formula	system	method	remark	result
paratellurite (tellurium dioxide)	nickel substitutional on tellurium (NiTe)	HSE	this charge state isn't settled	closest nickel–oxygen distance, charge state -4 1.90 Å; Δr(Ni) from the lattice site, q = -4 0.67 Å
hydrogen interstitial defect in amorphous In-Ga-Zn oxide of metal composition In:Ga:Zn = 4:1:1	mean value over samples	r2SCAN + transition-state theory	a learned potential made the glass; the activation energy is too high, to judge by measurements	log D (base 10, D in cm²/s) for the +1 charge state at 100 °C -18.6; log D (base 10, D in cm²/s) for the +1 charge state at 200 °C -15.0; log D (base 10, D in cm²/s) for the +1 charge state at 300 °C -12.7; log D (base 10, D in cm²/s) for the +1 charge state at 400 °C -11.0